Calculated properties

We ran r²SCAN+rVV10 on a free-standing (001) slab of monoclinic (P21/c) ZrO₂ with 6 cation layers (at -3% biaxial strain, bare) (remark: this method missed its lab check) and found that its expansion (+) or contraction (−) of the 1–2 cation layer spacing relative to bulk (numbering starts at the outermost layer, both faces averaged) is 0.5 %, its expansion (+) or contraction (−) of the 2–3 cation layer spacing relative to bulk (numbering starts at the outermost layer, both faces averaged) is 0.2 % and its expansion (+) or contraction (−) of the 3–4 cation layer spacing relative to bulk (numbering starts at the outermost layer, both faces averaged) is 0.0 %. We ran r²SCAN+rVV10 on a vacuum-separated Hf₀.₅Zr₀.₅O₂ (011) slab containing 5 cation planes and constructed from the nonpolar orthorhombic structure (space group Pbcn) (indexed on a 4.9 × 5.7 × 5.2 Å cell, Hf and Zr in alternate planes, bare) (remark: this method missed its lab check; it may have no barrier to the lower form; only metastable) and found that its expansion (+) or contraction (−) of the 1–2 cation layer spacing relative to bulk (numbering starts at the face with the higher vacuum level) is -7.5 %, its expansion (+) or contraction (−) of the 2–3 cation layer spacing relative to bulk (numbering starts at the face with the higher vacuum level) is 0.0 %, its expansion (+) or contraction (−) of the 3–4 cation layer spacing relative to bulk (numbering starts at the face with the higher vacuum level) is 2.2 % and its expansion (+) or contraction (−) of the 4–5 cation layer spacing relative to bulk (numbering starts at the face with the higher vacuum level) is -9.5 %. We ran r²SCAN+rVV10 on a free-standing (-101) film of 8 cation layers cut from monoclinic (P21/c) HfO2 (2×1 cell, bare) (remark: this method missed its lab check) and found that its expansion (+) or contraction (−) of the 1–2 cation layer spacing relative to bulk (numbering starts at the outermost layer, both faces averaged) is -9.3 %, its expansion (+) or contraction (−) of the 2–3 cation layer spacing relative to bulk (numbering starts at the outermost layer, both faces averaged) is -0.9 %, its expansion (+) or contraction (−) of the 3–4 cation layer spacing relative to bulk (numbering starts at the outermost layer, both faces averaged) is 0.8 % and its expansion (+) or contraction (−) of the 4–5 cation layer spacing relative to bulk (numbering starts at the outermost layer, both faces averaged) is -1.3 %.